Computed values

[DFT (r2SCAN)] amorphous InGaZnO₄ quenched at 270 K/ps, Zn atom (bonded to 4 O; to 3 O without the defect; 2.08 Å from the defect) at an O vacancy (charge +2; the missing O was bonded to 1 In and 3 Zn; nearest metals Zn at 1.9 Å, Zn at 2.1 Å, In at 2.6 Å, Zn at 2.9 Å and Ga at 3.3 Å) (remark: not checked against measurements; a learned potential made the glass; includes a lasting rearrangement of the glass; without the cell's charged background, about 0.2 eV higher per unit of positive charge; with the core hole its sign may differ): initial-state contribution to the Zn 1s binding energy shift from the average over Zn atoms in the defect-free film = 0.02 eV, initial-state Zn 1s core-level binding energy shift relative to the same atom in the defect-free structure = -0.68 eV